DFT results

Task: estimate the RPBE result for Mg at the Σ19 (331)[1-10] symmetric tilt grain boundary in fcc Cu (one solute atom per 1.11 nm²) (remark: the same calculation in r2SCAN missed its lab check).
Answer: ΔE_seg for the most stable segregation site, bulk Cu substitutional reference (negative = attractive) -0.30 eV

Q: What does PBEsol give for Zn at the coincidence interface of Cu(111) with Ta-terminated rock-salt TaN(111) (one solute atom per 0.72 nm², matched at 13:9 surface cells, rotated by 13.9°, TaN strained by -2.3% and -2.3%) (remark: not checked against measurements; an idealized interface, with no sites tried inside the TaN; the partner has distorted)?
A: The ΔE_seg for the most stable segregation site, bulk Cu substitutional reference (negative = attractive) is -0.07 eV.